Task: estimate the TASK result for a rhombohedral InSbSe$_{2}$(11-20) slab in R-3m (6.2 Å thick film) (remark: doubtful).
Answer: WF 3.5 eV

Q: What does DFT (LDA) give for a sheet of BSe in Fmm2 (3 layers) (remark: doubtful)?
A: The m$_{e}$* is 0.32 m_e.

Task: estimate the r2SCAN+rVV10+SOC result for tetragonal MgSc$_{2}$Hf intermetallic in P4/mmm.
Answer: density of electronic states g(E) within roughly 0.4 eV on either side of the Fermi level 0.964 states/eV per atom

Task: estimate the MS-PBEl result for W substituting for vanadium in trigonal hafnium vanadium nitride Hf$_{2}$VN$_{3}$ in P-3m1 (1 in every 4 substituted) (remark: doubtful: it includes the strain energy of another functional's geometry).
Answer: energy of substitution 2.4 eV

Task: estimate the DFT (r2SCAN) result for a neutral missing Co atom (next to 4 Ni and 8 Pt) in tetragonal Co$_{3}$Pt$_{4}$Ni intermetallic in I4/mmm (32-atom simulation cell).
Answer: mean outward relaxation of the nearest neighbours around the defect -0.026 Å and maximum change in position of a host atom 0.048 Å

Task: estimate the hybrid DFT (HSE06) result for the (100) surface of SrHfPt in P4/nmm (11.7 Å film).
Answer: calculated band gap 0.0 eV

Task: estimate the DFT (r2SCAN) result for Ag substituting for Pd in rhombohedral palladium gold tin antimonide Pd$_{3}$AuSn$_{2}$Sb$_{6}$ in R-3 (1 in every 6 substituted).
Answer: energy of substitution 1.4 eV

Q: What does hybrid DFT (HSE06) give for a tetragonal CaCu$_{2}$GeSe$_{4}$(100) slab in I-42m (9.1 Å thick film)?
A: The valence band maximum below the vacuum level is 5.5 eV.